Simulation summary

crystal & symmetry & functional & remark & hole mass (harmonic mean over directions) [m_e] \\
\hline
trigonal SrAl$_{2}$C$_{2}$ & #164 & r²SCAN & - & 0.458 \\
triclinic CsLiTeBr$_{5}$Cl & #1 & LAK & doubtful & 7.185 \\
tetragonal ordered Hg$_{0.5}$Mg$_{0.5}$C$_{2}$N$_{2}$S$_{2}$ & #82 & r²SCAN+SOC & - & 3.149 \\
monoclinic Ba$_{2}$CaSnTe$_{4}$ & #10 & MVS & - & 0.680 \\
orthorhombic KTlS$_{3}$ & #36 & PBEsol & doubtful & 0.946 \\
trigonal ordered WSe$_{1.25}$Te$_{0.75}$ & #156 & r²SCAN+rVV10 & doubtful & 1.161 \\
CsKS & R-3m & mBEEF & - & 3.780 \\
tetragonal ordered Sr$_{0.5}$Ca$_{0.5}$HfN$_{2}$ & #99 & r²SCAN & - & 0.620 \\